Simulation summary

formula, space group, system, functional, remark, average nearest-neighbour interatomic distance [Å], vertical distance between the film's topmost and bottommost nuclei [Å], separation of the closest pair of atoms [Å]
LiMoC2, R-3m, "(11-20) surface, 6.1 Å film", r²SCAN, -, 1.975, 4.809, 1.874
zincblende InSb(110) slab, F-43m, 9.4 Å slab, GGA-PBE, -, 2.859, 7.669, 2.848
TaMoO4, P21/c, "(001) surface, 9.9 Å film", GGA-PBE, -, 1.956, 10.08, 1.890
Mg5ZnO6(010) slab, Cmmm, 6.3 Å slab, GGA-PBEsol, -, 2.096, 4.361, 2.080
zinc-blende BP, F-43m, "(110) surface, 14.4 Å film", GGA-PBEsol, -, 1.935, 13.06, 1.889
Mg2Be4P3N(010) slab, Cm, 5.3 Å slab, GGA-PBEsol, -, 1.984, 3.987, 1.618
B2NP, P3m1, "(11-20) surface, 7.2 Å film", GGA-PBE, -, 1.628, 6.546, 1.443
ZrMoCN(11-20) slab, P3m1, 6.0 Å slab, DFT-LDA, -, 2.063, 4.670, 1.968
Zr3CN2, Immm, "(010) surface, 6.9 Å film", GGA-PBE, -, 2.250, 4.709, 2.192
B3NP2(100) slab, Imm2, 7.5 Å slab, r²SCAN, -, 1.666, 6.418, 1.448
Zr2CN(110) slab, P4/mmm, 4.7 Å slab, GGA-PBE, -, 2.214, 2.330, 2.179
L21 CrCo2Si(110) slab, -, 3.9 Å slab, GGA-PBEsol, -, 2.334, 2.124, 2.326
δ′-NbN(10-10) slab, -, 10.3 Å slab, GGA-PBE, -, 2.170, 9.083, 2.134
TiNiSi2, Pmn21, "(100) surface, 7.6 Å film", GGA-PBE, -, 2.403, 5.984, 2.315
Be3ZnS2Se2(11-20) slab, R3m, 5.4 Å slab, GGA-PBEsol, -, 2.122, 4.401, 2.016
TaGeSi(0001) slab, P3_212, 11.1 Å slab, GGA-PBEsol, -, 2.590, 9.318, 2.521
Ru2PAs(010) slab, Pmc2_1, 19.4 Å slab, GGA-PBE, -, 2.305, 18.14, 2.195
Nb3CN2(100) slab, C2/m, 9.4 Å slab, GGA-PBEsol, -, 2.101, 7.921, 2.042
TiSi(110) slab, Fm-3m, 10.7 Å slab, GGA-PBEsol, -, 2.492, 9.350, 2.434
AlPO4(001) slab, P2_1, 4.5 Å slab, GGA-PBE, -, 1.585, 2.430, 1.540
Pd2SnGe(100) slab, Pmn2_1, 5.4 Å slab, DFT-LDA, -, 2.493, 3.613, 2.430
TaWMo2, Fm-3m, "(110) surface, 9.1 Å film", GGA-PBE, -, 2.691, 6.709, 2.644
MnFe3(11-20) slab, R-3m, 7.2 Å slab, GGA-PBEsol, doubtful, 2.277, 5.747, 2.255
vacancy-ordered double perovskite Cs2SnCl6, Fm-3m, "(110) surface, 11.0 Å film", GGA-PBEsol, -, 2.692, 10.69, 2.421